DFT results

Compound	Symmetry	Functional	Mean atomic volume [Å³/atom]
Cu2C2N2SeS	Pm	PBEsol	17.8
Ti4O5	I4/m	GFN1-xTB (tight binding)	10.0